Computed values

[HSE06] low quartz (O₂Si), silicon-site mercury (Hg_Si), charge +1, spin 3/2, about C1 symmetry, nucleus: Hg with 2 O at 1.93 to 1.98 Å, part of the defect, 2.49 Å from the atom with the most spin (remark: a lower, rearranged state exists; the ground state is unsure; the isotropic part lacks core polarization): smallest-magnitude principal value of the ¹⁹⁹Hg hyperfine tensor = -238 MHz, Hg-199 hyperfine principal value with the intermediate modulus = -258 MHz, Hg-199 hyperfine principal value with the largest modulus = -305 MHz